When the Ta2Mo(110) surface in I4/mmm (4.5 Å thick film) is calculated with DFT (LDA) (remark: doubtful: it includes the strain energy of another functional's geometry), the surface energy is 3.13 J/m2.

We ran PET-OMat-S (machine-learned potential) on the MnRh5In4(110) surface in P4/mmm (6.7 Å thick film) and found that its surface energy is 1.16 J/m2.